Computed values

orthorhombic B4Fe2Mo (space group #71) by r²SCAN → 4d-projected local density of states at the Fermi level per eV per molybdenum atom 0.53, 3d-projected local density of states at the Fermi level per eV per iron atom 0.67, 2p-projected local density of states at the Fermi level per eV per boron atom 0.056
rhombohedral Ca2PPd3 (space group #166) by r²SCAN → ε2^inter(3 eV) 7.5, ε2^inter(5 eV) 5.3
orthorhombic BaCaS3Zn (space group #63) by r²SCAN → E_f -1.9 eV per atom
monoclinic FeMo2S4 (space group #15) by r²SCAN → elastic tensor component C44 44.6 GPa, elastic tensor component C55 64.2 GPa, elastic tensor component C66 72.5 GPa, elastic tensor component C15 -1.6 GPa, elastic tensor component C25 16.1 GPa, elastic tensor component C35 5.7 GPa